crystal, symmetry, theory, result
Cu₂Ga₃Ta, P4/mmm, HSE, density of states N(E) averaged over approximately EF ± 0.2 eV 0.286 states/eV per atom
Cl₆MoNa, R3̄, SCAN, density of states N(E) averaged over approximately EF ± 0.2 eV 0.585 states/eV per atom; spin polarization near the Fermi level 100 %; largest local magnetic moment (spin contribution) 0.954 μB